Calculated properties

* α-quartz SiO2(10-10) with 7.6 vicinal silanols per nm², etch step (*O)3Si(OH) + HF(g) + NH3(g) → (*O)2SiF(OH) + *OH + NH3(g) (HF breaking the Si-O back bond, with NH3 as the proton's relay), 1.31 nm² cell: r2SCAN+rVV10 highest occupied level of the slab relative to the vacuum level before reaction -8.50 eV, E_LUMO − E_vac of the slab before reaction -2.06 eV, highest occupied eigenvalue of the reacted slab, referenced to the vacuum level, with no gas-phase products present -8.19 eV, lowest unoccupied eigenvalue of the reacted slab, referenced to the vacuum level, with no gas-phase products present -1.92 eV